Formula, Space group, System, Theory, Result
orthorhombic GaAlIn2Sc8, "Imm2, #44", +1.5% biaxial strain in the (100) plane, PBEsol, V/N 21.7 Å³ per atom
hexagonal Bi2CuZr6, "P-62m, #189", -, HSE06, formation energy from the elements -0.38 eV per atom